According to r²SCAN with half a core hole, an O atom (neighbours Ga at 1.82 Å (which has 4 O), Zn at 1.94 Å (4 O), Zn at 1.96 Å (4 O)) in amorphous InGaZnO4 of low density (5.24 g/cm³) (defect-free, quenched sample 7, 1 eV broadening, energy scale calibrated to ZnO's measured peak) (remark: such values missed their lab check; a learned potential made the glass) has an onset of the O K-edge absorption (where the cross-section reaches 0.25 Mb) of 532.32 eV, a centroid of the O K-edge absorption (over 528 to 548 eV) of 538.92 eV, a peak energy of the O K-edge absorption (1st of 2 peaks) of 538.1 eV and a peak energy of the O K-edge absorption (2nd of 2 peaks) of 545.3 eV.

According to r²SCAN with half a core hole, an O atom (neighbours Ga at 1.89 Å (which has 4 O), Ga at 1.91 Å (5 O), Ga at 1.98 Å (5 O), Zn at 2.12 Å (4 O); 3.74 Å from the defect) at an O vacancy (charge +2; the missing O was bonded to 2 Ga and 1 Zn; nearest metals Zn at 2.2 Å, Ga at 2.9 Å, Ga at 3.4 Å, Ga at 3.4 Å and Zn at 3.4 Å) in Ga-Zn-O in the amorphous phase (Ga:Zn at. ratio 2:1) (1 eV broadening, energies calibrated against the measured ZnO peak) (remark: such values missed their lab check; a learned potential made the glass; includes a lasting rearrangement of the glass) has an onset of the O K-edge absorption (where the cross-section reaches 0.25 Mb) of 533.10 eV, a centroid of the O K-edge absorption (over 528 to 548 eV) of 539.59 eV, a peak energy of the O K-edge absorption (1st of 2 peaks) of 535.3 eV and a peak energy of the O K-edge absorption (2nd of 2 peaks) of 542.4 eV.

According to LAK with a full core hole on r²SCAN geometries, an O atom (neighbours In at 2.11 Å (which has 6 O), Zn at 2.14 Å (5 O), In at 2.15 Å (5 O), In at 2.20 Å (6 O)) in amorphous In-Zn oxide (In:Zn = 5:1) (defect-free, quenched sample 4, 1 eV broadening, energy scale calibrated to ZnO's measured peak) (remark: such values missed their lab check; a learned potential made the glass) has an onset of the O K-edge absorption (where the cross-section reaches 0.25 Mb) of 531.81 eV, a centroid of the O K-edge absorption (over 528 to 548 eV) of 538.29 eV, a peak energy of the O K-edge absorption (1st of 3 peaks) of 533.6 eV, a peak energy of the O K-edge absorption (2nd of 3 peaks) of 537.7 eV and a peak energy of the O K-edge absorption (3rd of 3 peaks) of 539.4 eV.

At the r²SCAN with half a core hole level, an O atom (neighbours Ga at 1.86 Å (which has 4 O), In at 2.24 Å (5 O), In at 2.26 Å (7 O), In at 2.32 Å (5 O)) in amorphous In-Ga-Zn oxide (In:Ga:Zn = 3:2:1) (defect-free, quenched sample 6, 1 eV broadening, energy scale calibrated to ZnO's measured peak) (remark: such values missed their lab check; a learned potential made the glass) shows an onset of the O K-edge absorption (where the cross-section reaches 0.25 Mb) of 531.59 eV, a centroid of the O K-edge absorption (over 528 to 548 eV) of 538.78 eV, a peak energy of the O K-edge absorption (1st of 3 peaks) of 533.8 eV, a peak energy of the O K-edge absorption (2nd of 3 peaks) of 537.1 eV and a peak energy of the O K-edge absorption (3rd of 3 peaks) of 539.8 eV.

At the r²SCAN with half a core hole level, an O atom (neighbours Ga at 1.88 Å (which has 4 O), Ga at 1.90 Å (5 O), Zn at 1.96 Å (4 O)) in amorphous In-Ga-Zn oxide (In:Ga:Zn = 2:1:3) (defect-free, quenched sample 3, 1 eV broadening, energy scale calibrated to ZnO's measured peak) (remark: such values missed their lab check; a learned potential made the glass) shows an onset of the O K-edge absorption (where the cross-section reaches 0.25 Mb) of 532.16 eV, a centroid of the O K-edge absorption (over 528 to 548 eV) of 539.18 eV, a peak energy of the O K-edge absorption (1st of 2 peaks) of 534.7 eV and a peak energy of the O K-edge absorption (2nd of 2 peaks) of 539.2 eV.

At the LAK with a full core hole on r²SCAN geometries level, an O atom (neighbours Ga at 1.86 Å (which has 4 O), In at 2.25 Å (4 O), Zn at 2.25 Å (4 O), In at 2.29 Å (6 O); 2.45 Å from the defect) at an O vacancy (charge 0; the missing O was bonded to 1 In, 1 Ga and 1 Zn; nearest metals Ga at 1.5 Å, In at 1.7 Å, Zn at 2.0 Å, Ga at 3.1 Å and Zn at 3.5 Å) in amorphous In-Ga-Zn oxide (In:Ga:Zn = 2:1:1) (1 eV broadening, energy scale calibrated to ZnO's measured peak) (remark: such values missed their lab check; a learned potential made the glass) shows an onset of the O K-edge absorption (where the cross-section reaches 0.25 Mb) of 531.78 eV, a centroid of the O K-edge absorption (over 528 to 548 eV) of 538.15 eV, a peak energy of the O K-edge absorption (1st of 2 peaks) of 533.6 eV and a peak energy of the O K-edge absorption (2nd of 2 peaks) of 542.3 eV.

According to r²SCAN with a full core hole, an O atom (neighbours Zn at 1.96 Å (which has 4 O), Zn at 1.97 Å (4 O), Zn at 2.02 Å (5 O), In at 2.14 Å (6 O)) in amorphous In-Zn oxide (In:Zn = 1:5) (defect-free, quenched sample 5, 1 eV broadening, energy scale calibrated to ZnO's measured peak) (remark: such values missed their lab check; a learned potential made the glass) has an onset of the O K-edge absorption (where the cross-section reaches 0.25 Mb) of 532.16 eV, a centroid of the O K-edge absorption (over 528 to 548 eV) of 538.64 eV, a peak energy of the O K-edge absorption (1st of 3 peaks) of 534.9 eV, a peak energy of the O K-edge absorption (2nd of 3 peaks) of 537.4 eV and a peak energy of the O K-edge absorption (3rd of 3 peaks) of 546.5 eV.

According to r²SCAN with a full core hole, the O atom (of those within 4 Å) whose 1s level changes most at an O vacancy (charge +2) in amorphous In-Ga-Zn oxide (In:Ga:Zn = 3:1:1) (remark: such values missed their lab check; a learned potential made the glass; some sites aren't minima in HSE06; some sites include a lasting rearrangement of the glass) has an onset of the O K-edge absorption (where the cross-section reaches 0.25 Mb, with 1 eV broadening, calibrated to ZnO's measured peak, mean over the 4 sites where it's bonded to 3 In) of 531.24 eV, an onset of the O K-edge absorption (where the cross-section reaches 0.25 Mb, with 1 eV broadening, calibrated to ZnO's measured peak, mean over the 4 sites where it's bonded to 4 In) of 531.22 eV, an onset of the O K-edge absorption (where the cross-section reaches 0.25 Mb, with 1 eV broadening, calibrated to ZnO's measured peak, mean over the 5 sites where it's bonded to 1 In, 1 Ga and 1 Zn) of 531.55 eV, a centroid of the O K-edge absorption (over 528 to 548 eV, with 1 eV broadening, calibrated to ZnO's measured peak, mean over 34 sites) of 538.35 eV, a centroid of the O K-edge absorption (over 528 to 548 eV, with 1 eV broadening, calibrated to ZnO's measured peak, lowest of 34 sites) of 537.80 eV and a centroid of the O K-edge absorption (over 528 to 548 eV, with 1 eV broadening, calibrated to ZnO's measured peak, highest of 34 sites) of 538.86 eV.

At the r²SCAN with half a core hole level, an O atom (neighbours Ga at 1.83 Å (which has 4 O), Zn at 1.94 Å (4 O), Zn at 1.99 Å (4 O)) in Ga-Zn-O in the amorphous phase (Ga:Zn at. ratio 1:1) (defect-free quenched configuration #7, spectral broadening 1 eV, measured ZnO peak used as the energy calibration standard) (remark: such values missed their lab check; a learned potential made the glass) shows an onset of the O K-edge absorption (where the cross-section reaches 0.25 Mb) of 532.19 eV, a centroid of the O K-edge absorption (over 528 to 548 eV) of 538.83 eV, a peak energy of the O K-edge absorption (1st of 3 peaks) of 534.8 eV, a peak energy of the O K-edge absorption (2nd of 3 peaks) of 537.0 eV and a peak energy of the O K-edge absorption (3rd of 3 peaks) of 540.8 eV.

At the r²SCAN with half a core hole level, an O atom (neighbours Ga at 1.89 Å (which has 4 O), Ga at 1.90 Å (4 O), Zn at 2.07 Å (4 O)) in Ga-Zn-O in the amorphous phase (Ga:Zn at. ratio 1:2) (defect-free quenched configuration #7, spectral broadening 1 eV, measured ZnO peak used as the energy calibration standard) (remark: such values missed their lab check; a learned potential made the glass) shows an onset of the O K-edge absorption (where the cross-section reaches 0.25 Mb) of 532.42 eV, a centroid of the O K-edge absorption (over 528 to 548 eV) of 538.81 eV, a peak energy of the O K-edge absorption (1st of 4 peaks) of 535.5 eV, a peak energy of the O K-edge absorption (2nd of 4 peaks) of 537.4 eV, a peak energy of the O K-edge absorption (3rd of 4 peaks) of 539.4 eV and a peak energy of the O K-edge absorption (4th of 4 peaks) of 546.8 eV.

According to r²SCAN with half a core hole, an O atom (neighbours Ga at 1.95 Å (which has 6 O), Ga at 2.00 Å (5 O), Ga at 2.02 Å (5 O), In at 2.33 Å (6 O)) in amorphous In-Ga oxide (In:Ga = 1:1) (defect-free, quenched sample 5, 1 eV broadening, energy scale calibrated to ZnO's measured peak) (remark: such values missed their lab check; a learned potential made the glass) has an onset of the O K-edge absorption (where the cross-section reaches 0.25 Mb) of 532.59 eV, a centroid of the O K-edge absorption (over 528 to 548 eV) of 539.14 eV, a peak energy of the O K-edge absorption (1st of 2 peaks) of 534.9 eV and a peak energy of the O K-edge absorption (2nd of 2 peaks) of 540.3 eV.

At the r²SCAN with half a core hole level, an O atom (of a hydroxyl; neighbours Zn at 2.07 Å (which has 4 O), In at 2.16 Å (5 O), In at 2.20 Å (6 O); H at 0.966 Å; 0.97 Å from the defect) at interstitial H (charge +1; as a hydroxyl; nearest metals Zn at 2.5 Å, Zn at 2.6 Å, In at 2.6 Å, In at 2.6 Å and Zn at 2.8 Å) in In-Zn-O in the amorphous phase (In:Zn at. ratio 1:2) (1 eV broadening, energies calibrated against the measured ZnO peak) (remark: such values missed their lab check; a learned potential made the glass) shows an onset of the O K-edge absorption (where the cross-section reaches 0.25 Mb) of 533.77 eV, a centroid of the O K-edge absorption (over 528 to 548 eV) of 540.10 eV, a peak energy of the O K-edge absorption (1st of 2 peaks) of 535.8 eV and a peak energy of the O K-edge absorption (2nd of 2 peaks) of 539.0 eV.

According to r²SCAN with half a core hole, an O atom (neighbours Ga at 1.86 Å (which has 5 O), Ga at 1.87 Å (4 O), Ga at 1.93 Å (5 O)) in amorphous indium gallium zinc oxide with an atomic ratio of In:Ga:Zn = 2:3:1 (defect-free quenched configuration #4, spectral broadening 1 eV, measured ZnO peak used as the energy calibration standard) (remark: such values missed their lab check; a learned potential made the glass) has an onset of the O K-edge absorption (where the cross-section reaches 0.25 Mb) of 533.61 eV, a centroid of the O K-edge absorption (over 528 to 548 eV) of 539.13 eV, a peak energy of the O K-edge absorption (1st of 2 peaks) of 538.4 eV and a peak energy of the O K-edge absorption (2nd of 2 peaks) of 542.2 eV.

At the LAK with a full core hole on r²SCAN geometries level, an O atom (neighbours Ga at 1.83 Å (which has 4 O), Ga at 1.89 Å (5 O), In at 2.14 Å (5 O)) in In-Ga-O in the amorphous phase (In:Ga at. ratio 1:5) (defect-free quenched configuration #4, spectral broadening 1 eV, measured ZnO peak used as the energy calibration standard) (remark: such values missed their lab check; a learned potential made the glass) shows an onset of the O K-edge absorption (where the cross-section reaches 0.25 Mb) of 532.26 eV, a centroid of the O K-edge absorption (over 528 to 548 eV) of 538.92 eV, a peak energy of the O K-edge absorption (1st of 3 peaks) of 534.0 eV, a peak energy of the O K-edge absorption (2nd of 3 peaks) of 536.0 eV and a peak energy of the O K-edge absorption (3rd of 3 peaks) of 540.1 eV.